Simulation summary

formula & space group & method & result \\
\hline
La$_{2}$RhSn$_{4}$ & Amm2 & DFT (r2SCAN) & number of electrons in occupied 5s states per Sn atom 1.4; barycentre of the filled part of the Sn 5s band referenced to the Fermi energy -7.31 eV; number of electrons in occupied 5p states per Sn atom 2.6; barycentre of the filled part of the Sn 5p band referenced to the Fermi energy -2.34 eV \\
Ba2Pt3AgGa4 & P-4m2 & DFT (r2SCAN) & number of electrons in occupied 4s states per Ga atom 1.4; barycentre of the filled part of the Ga 4s band referenced to the Fermi energy -6.32 eV; number of electrons in occupied 4p states per Ga atom 2.3; barycentre of the filled part of the Ga 4p band referenced to the Fermi energy -3.04 eV \\
YAu$_{4}$Zn & C2/m & DFT (r2SCAN) & number of electrons in occupied 4d states per Y atom 2.1; barycentre of the filled part of the Y 4d band referenced to the Fermi energy -3.01 eV; number of electrons in occupied 5d states per Au atom 9.7; barycentre of the filled part of the Au 5d band referenced to the Fermi energy -4.71 eV; number of electrons in occupied 3d states per Zn atom 10; barycentre of the filled part of the Zn 3d band referenced to the Fermi energy -7.67 eV \\
Y2Pd3AgGe4 & P-4m2 & DFT (r2SCAN) & number of electrons in occupied 4s states per Ge atom 1.4; barycentre of the filled part of the Ge 4s band referenced to the Fermi energy -9.00 eV; number of electrons in occupied 4p states per Ge atom 3.0; barycentre of the filled part of the Ge 4p band referenced to the Fermi energy -3.37 eV \\
ordered In$_{0.5}$Ga$_{3.5}$Sn & Cmmm & DFT (r2SCAN) & number of electrons in occupied 5s states per In atom 1.3; barycentre of the filled part of the In 5s band referenced to the Fermi energy -4.25 eV; number of electrons in occupied 5p states per In atom 1.4; barycentre of the filled part of the In 5p band referenced to the Fermi energy -4.26 eV; number of electrons in occupied 4s states per Ga atom 1.2; barycentre of the filled part of the Ga 4s band referenced to the Fermi energy -5.88 eV \\
C2H6OSe & P-1 & r2SCAN+rVV10 & number of electrons in occupied 4p states per Se atom 2.7; centre of gravity of the occupied Se 4p states with respect to the top of the valence band -3.99 eV \\
Rb$_{2}$AgInAs$_{2}$ & Ibam & r2SCAN+rVV10 & number of electrons in occupied 4p states per Rb atom 6.0; centre of gravity of the occupied Rb 4p states with respect to the top of the valence band -12.19 eV; number of electrons in occupied 4d states per Ag atom 9.9; centre of gravity of the occupied Ag 4d states with respect to the top of the valence band -4.05 eV; number of electrons in occupied 5s states per In atom 1.0; centre of gravity of the occupied In 5s states with respect to the top of the valence band -6.03 eV \\
SrMnCoAs2 & I-4m2 & DFT (r2SCAN) & number of electrons in occupied 3d states per Mn atom 5.6; barycentre of the filled part of the Mn 3d band referenced to the Fermi energy -2.97 eV; number of electrons in occupied 3d states per Co atom 7.7; barycentre of the filled part of the Co 3d band referenced to the Fermi energy -2.49 eV; number of electrons in occupied 4s states per As atom 1.7; barycentre of the filled part of the As 4s band referenced to the Fermi energy -11.31 eV \\
Sc$_{2}$TaMn$_{5}$B$_{2}$ & P4/mbm & DFT (r2SCAN) & number of electrons in occupied 2p states per B atom 2.8; barycentre of the filled part of the B 2p band referenced to the Fermi energy -3.48 eV \\
SrCu$_{8}$As$_{4}$ & I4/m & DFT (r2SCAN) & number of electrons in occupied 3d states per Cu atom 9.7; barycentre of the filled part of the Cu 3d band referenced to the Fermi energy -3.13 eV; number of electrons in occupied 4s states per As atom 1.7; barycentre of the filled part of the As 4s band referenced to the Fermi energy -11.51 eV; number of electrons in occupied 4p states per As atom 4.3; barycentre of the filled part of the As 4p band referenced to the Fermi energy -3.75 eV \\
La$_{8}$Co$_{2}$In$_{3}$ & Pmn2$_{1}$ & DFT (r2SCAN) & number of electrons in occupied 5s states per In atom 1.2; barycentre of the filled part of the In 5s band referenced to the Fermi energy -5.38 eV; number of electrons in occupied 5p states per In atom 2.2; barycentre of the filled part of the In 5p band referenced to the Fermi energy -1.33 eV \\
Rb5Hg3F12 & P-62m & DFT (r2SCAN) & number of electrons in occupied 4p states per Rb atom 6.0; barycentre of the filled part of the Rb 4p band referenced to the Fermi energy -8.05 eV; number of electrons in occupied 5d states per Hg atom 9.8; barycentre of the filled part of the Hg 5d band referenced to the Fermi energy -4.37 eV; number of electrons in occupied 2p states per F atom 5.7; barycentre of the filled part of the F 2p band referenced to the Fermi energy -2.21 eV \\